DFT results

With GGA-PBEsol, we obtain for Ba2BiSbO4Cl2 [Amm2] a mean bond length at the Bi site for 4-fold coordination of 2.198 Å.